Simulation summary

[r²SCAN] (10-10) hexagonal TaWCo4 surface (space group P6_3mc, No. 186), 4.0 Å film: surface energy = 2.72 J/m²
[HSE06] trigonal SrMg2F6 (space group P-31m, No. 162): calculated minimum direct energy gap = 9.462 eV
[PBEsol] (100) orthorhombic LaCoAl surface (space group Pbcm, No. 57), 11.1 Å film: work function φ = 2.37 eV
[HSE06] (010) monoclinic Ga2AlAsTe3 surface (space group Cm, No. 8), 8.2 Å film: calculated minimum direct energy gap = 1.931 eV
[HSE06] orthorhombic Sr4RuGaO8 (space group Cmmm, No. 65), neutral Sr self-interstitial, 28-atom cell (remark: not the ground state; doubtful): calculated largest energy gap near the Fermi level = 1.808 eV
[TPSS] KBiS2 (space group P-3m1), (10-10) surface, 3.5 Å film (remark: doubtful): work function φ = 4.92 eV
[PBEsol] monoclinic Cd4HgTe2Se3 (space group Cm, No. 8) (remark: doubtful: the k-mesh, or the interpolation on it, may be too coarse): a-axis lattice constant = 7.652 Å, lattice parameter b = 4.441 Å
[PBEsol] (110) cubic Sr2RuH6 surface (space group Fm-3m, No. 225), 8.0 Å film: ionization potential = 3.95 eV
[CHGNet 0.3.0 (machine-learned potential)] monoclinic FeBi2F8 (space group C2/m, No. 12): V/N = 15.1 A^3/atom
[r²SCAN] tetragonal Ca2CdSbBr3 (space group P4/mmm, No. 123): ΔEf = -1.60 eV/atom
[PBEsol] orthorhombic MgAlGaGeN4 (space group Ima2, No. 46): V/N = 11.4 A^3/atom
[PET-OMat-S (machine-learned potential)] chalcopyrite ZnSnP2, Hf incorporated on the Zn sublattice, 1 in 8: ΔE_sub = 0.45 eV